DFT results

1. Sr2CuGe2 (space group #12): r2SCAN meta-GGA ε″ (interband, 3 eV) 10, ε″ (interband, 5 eV) 6.1
2. Cu3Al2 (space group R-3m): r2SCAN meta-GGA ε″ (interband, 3 eV) 16, ε″ (interband, 5 eV) 7.0